When a HfCoP(2 1 0) slab (Pnma, No. 62) (terminated by P over Hf) is calculated with r²SCAN, the surface energy is 1.98 J/m².